Calculated properties

* molybdenum trioxide (Cmcm): r²SCAN Mo 4d orbital occupancy per atom 3.3, DOS-weighted average of E − E_VBM over occupied Mo 4d states -4.37 eV, O 2p orbital occupancy per atom 4.7, DOS-weighted average of E − E_VBM over occupied O 2p states -2.69 eV
* Y₂Cu₆Ga (P3̄m1): r²SCAN Y 4d orbital occupancy per atom 2.3, EF-referenced center of mass of the occupied Y 4d partial DOS -2.50 eV, Cu 3d orbital occupancy per atom 9.7, EF-referenced center of mass of the occupied Cu 3d partial DOS -3.16 eV, Ga 4s orbital occupancy per atom 1.2, EF-referenced center of mass of the occupied Ga 4s partial DOS -6.86 eV
* Li₂PbSnCl₆ (R3): r2SCAN+rVV10 Pb 6s orbital occupancy per atom 1.9, DOS-weighted average of E − E_VBM over occupied Pb 6s states -6.31 eV, Pb 6p orbital occupancy per atom 1.2, Sn 5s orbital occupancy per atom 1.9, DOS-weighted average of E − E_VBM over occupied Sn 5s states -4.17 eV, Sn 5p orbital occupancy per atom 1.3
* CaHfIrO6 (P-31c): r²SCAN Hf 5d orbital occupancy per atom 1.7, DOS-weighted average of E − E_VBM over occupied Hf 5d states -3.79 eV, Ir 5d orbital occupancy per atom 6.0, DOS-weighted average of E − E_VBM over occupied Ir 5d states -5.04 eV, O 2p orbital occupancy per atom 4.9, DOS-weighted average of E − E_VBM over occupied O 2p states -2.87 eV
* Sc₂TiAl₃ (P6₃/mmc): r²SCAN Sc 3d orbital occupancy per atom 1.8, EF-referenced center of mass of the occupied Sc 3d partial DOS -1.37 eV, Ti 3d orbital occupancy per atom 2.9, EF-referenced center of mass of the occupied Ti 3d partial DOS -1.20 eV, Al 3p orbital occupancy per atom 2.5, EF-referenced center of mass of the occupied Al 3p partial DOS -2.78 eV
* La₂SiN₃ (Cmce): r²SCAN N 2p orbital occupancy per atom 4.2, EF-referenced center of mass of the occupied N 2p partial DOS -4.55 eV
* Nb₆SnSb (Pm3̄): r²SCAN Nb 4d orbital occupancy per atom 4.3, EF-referenced center of mass of the occupied Nb 4d partial DOS -1.75 eV, Sn 5s orbital occupancy per atom 1.2, EF-referenced center of mass of the occupied Sn 5s partial DOS -8.33 eV, Sn 5p orbital occupancy per atom 2.9, EF-referenced center of mass of the occupied Sn 5p partial DOS -3.08 eV
* Ba₂AgZn₄Ge₃ (P4̄m2): r²SCAN Ge 4s orbital occupancy per atom 1.7, EF-referenced center of mass of the occupied Ge 4s partial DOS -8.46 eV, Ge 4p orbital occupancy per atom 4.0, EF-referenced center of mass of the occupied Ge 4p partial DOS -2.53 eV
* Ni₅Pt₆Ga (Cmmm): r²SCAN Ga 4p orbital occupancy per atom 2.4, EF-referenced center of mass of the occupied Ga 4p partial DOS -4.84 eV
* V₂Mn₄Ga₃C₃ (C2/c): r²SCAN Ga 4p orbital occupancy per atom 2.3, EF-referenced center of mass of the occupied Ga 4p partial DOS -3.79 eV, C 2p orbital occupancy per atom 3.4, EF-referenced center of mass of the occupied C 2p partial DOS -4.65 eV
* Rb4LiI5 (R-3m): r2SCAN+rVV10 Rb 4p orbital occupancy per atom 6.0, DOS-weighted average of E − E_VBM over occupied Rb 4p states -9.56 eV, I 5p orbital occupancy per atom 5.7, DOS-weighted average of E − E_VBM over occupied I 5p states -0.69 eV
* LaNiRhZn (R3m): r²SCAN Rh 4d orbital occupancy per atom 8.6, EF-referenced center of mass of the occupied Rh 4d partial DOS -2.35 eV, Zn 3d orbital occupancy per atom 9.9, EF-referenced center of mass of the occupied Zn 3d partial DOS -7.17 eV
* SrGa4 (I4/mmm): r²SCAN Ga 4s orbital occupancy per atom 1.1, EF-referenced center of mass of the occupied Ga 4s partial DOS -6.66 eV, Ga 4p orbital occupancy per atom 2.3, EF-referenced center of mass of the occupied Ga 4p partial DOS -3.47 eV
* C₁₉H₁₄F₃N₃ (P1̄): r2SCAN+rVV10 F 2p orbital occupancy per atom 5.1, DOS-weighted average of E − E_VBM over occupied F 2p states -6.69 eV
* Sr3Ag3Zn2 (Cmcm): r²SCAN Ag 4d orbital occupancy per atom 9.9, EF-referenced center of mass of the occupied Ag 4d partial DOS -5.07 eV, Zn 3d orbital occupancy per atom 10, EF-referenced center of mass of the occupied Zn 3d partial DOS -7.49 eV
* C8H16HgN6S2 (C2/c): r2SCAN+rVV10 Hg 5d orbital occupancy per atom 9.8, DOS-weighted average of E − E_VBM over occupied Hg 5d states -6.43 eV, C 2p orbital occupancy per atom 2.7, DOS-weighted average of E − E_VBM over occupied C 2p states -4.90 eV, N 2p orbital occupancy per atom 3.5, DOS-weighted average of E − E_VBM over occupied N 2p states -4.45 eV
* Y3In3TiTe8 (R-3m): r2SCAN+rVV10 Te 5s orbital occupancy per atom 1.7, EF-referenced center of mass of the occupied Te 5s partial DOS -11.33 eV, Te 5p orbital occupancy per atom 4.5, EF-referenced center of mass of the occupied Te 5p partial DOS -2.88 eV
* Sc2ZnSb (Amm2): r²SCAN Sc 3d orbital occupancy per atom 2.0, EF-referenced center of mass of the occupied Sc 3d partial DOS -1.55 eV, Zn 3d orbital occupancy per atom 9.9, EF-referenced center of mass of the occupied Zn 3d partial DOS -7.42 eV, Sb 5s orbital occupancy per atom 1.6, EF-referenced center of mass of the occupied Sb 5s partial DOS -10.28 eV
* Sr₂SiO₃Cl₂ (I4/m): r²SCAN Si 3p orbital occupancy per atom 0.9, DOS-weighted average of E − E_VBM over occupied Si 3p states -4.00 eV, O 2p orbital occupancy per atom 5.2, DOS-weighted average of E − E_VBM over occupied O 2p states -2.05 eV, Cl 3p orbital occupancy per atom 5.8, DOS-weighted average of E − E_VBM over occupied Cl 3p states -1.05 eV
* Y4MnSn8 (Pmm2): r²SCAN Y 4d orbital occupancy per atom 2.2, EF-referenced center of mass of the occupied Y 4d partial DOS -2.18 eV, Mn 3d orbital occupancy per atom 5.7, EF-referenced center of mass of the occupied Mn 3d partial DOS -3.15 eV, Sn 5s orbital occupancy per atom 1.4, EF-referenced center of mass of the occupied Sn 5s partial DOS -7.41 eV
* Cs₃SnSb₃ (Cm): r2SCAN+rVV10 Sb 5s orbital occupancy per atom 1.7, EF-referenced center of mass of the occupied Sb 5s partial DOS -9.29 eV, Sb 5p orbital occupancy per atom 3.8, EF-referenced center of mass of the occupied Sb 5p partial DOS -2.44 eV
* TiRhIr2 (P4/mmm): r²SCAN Ti 3d orbital occupancy per atom 2.8, EF-referenced center of mass of the occupied Ti 3d partial DOS -2.50 eV, Rh 4d orbital occupancy per atom 8.2, EF-referenced center of mass of the occupied Rh 4d partial DOS -2.98 eV, Ir 5d orbital occupancy per atom 7.9, EF-referenced center of mass of the occupied Ir 5d partial DOS -3.21 eV
* CePdGe (Pnma): r²SCAN Ce 5d orbital occupancy per atom 2.1, EF-referenced center of mass of the occupied Ce 5d partial DOS -2.57 eV, Ce 4f orbital occupancy per atom 1.2, EF-referenced center of mass of the occupied Ce 4f partial DOS -0.31 eV, Pd 4d orbital occupancy per atom 9.2, EF-referenced center of mass of the occupied Pd 4d partial DOS -3.32 eV
* C₅H₁₆NO₅P (P1̄): r2SCAN+rVV10 C 2p orbital occupancy per atom 3.0, DOS-weighted average of E − E_VBM over occupied C 2p states -4.73 eV, H 1s orbital occupancy per atom 0.6, DOS-weighted average of E − E_VBM over occupied H 1s states -5.16 eV, P 3p orbital occupancy per atom 1.1, DOS-weighted average of E − E_VBM over occupied P 3p states -4.92 eV
* C7H5KO5S (P-1): r2SCAN+rVV10 O 2p orbital occupancy per atom 4.8, DOS-weighted average of E − E_VBM over occupied O 2p states -2.82 eV, S 3p orbital occupancy per atom 1.5, DOS-weighted average of E − E_VBM over occupied S 3p states -6.19 eV
* MoGa12Al6 (R-3): r²SCAN Al 3p orbital occupancy per atom 2.0, EF-referenced center of mass of the occupied Al 3p partial DOS -4.34 eV
* C₁₄H₁₁O₄Rb (C2/c): r2SCAN+rVV10 O 2p orbital occupancy per atom 4.7, DOS-weighted average of E − E_VBM over occupied O 2p states -2.89 eV
* CaNiGe₂Si (I4mm): r²SCAN Si 3p orbital occupancy per atom 3.0, EF-referenced center of mass of the occupied Si 3p partial DOS -3.55 eV
* NiPt (Pm): r²SCAN Ni 3d orbital occupancy per atom 8.7, EF-referenced center of mass of the occupied Ni 3d partial DOS -2.23 eV, Pt 5d orbital occupancy per atom 9.0, EF-referenced center of mass of the occupied Pt 5d partial DOS -3.68 eV
* LiAgPu₂Se₄ (P2/m): r²SCAN Ag 4d orbital occupancy per atom 9.9, DOS-weighted average of E − E_VBM over occupied Ag 4d states -3.85 eV, Pu 6d orbital occupancy per atom 2.0, Pu 5f orbital occupancy per atom 5.3, DOS-weighted average of E − E_VBM over occupied Pu 5f states -0.92 eV, Se 4p orbital occupancy per atom 4.6
* NH₄BAsO₄F (Cc): r2SCAN+rVV10 N 2p orbital occupancy per atom 4.2, DOS-weighted average of E − E_VBM over occupied N 2p states -5.82 eV, H 1s orbital occupancy per atom 0.5, DOS-weighted average of E − E_VBM over occupied H 1s states -5.91 eV, B 2p orbital occupancy per atom 1.0, DOS-weighted average of E − E_VBM over occupied B 2p states -5.34 eV
* C18H16BrS8 (P-1): r2SCAN+rVV10 C 2p orbital occupancy per atom 3.1, H 1s orbital occupancy per atom 0.7, EF-referenced center of mass of the occupied H 1s partial DOS -6.88 eV, S 3p orbital occupancy per atom 3.9, Br 4p orbital occupancy per atom 5.7, EF-referenced center of mass of the occupied Br 4p partial DOS -1.88 eV